r2SCAN shifted to the HSE06 gap run on Cu₂TmTbO₂Se₂ (space group P4mm) finished: long-wavelength index of refraction = 2.59, ion-clamped dielectric constant = 6.71, real refractive index (589 nm) = 2.77, Δn(λ → ∞) = 0.080, birefringence Δn at 589 nm = 0.139, direct absorption onset at α = 1 μm⁻¹ = 2.40 eV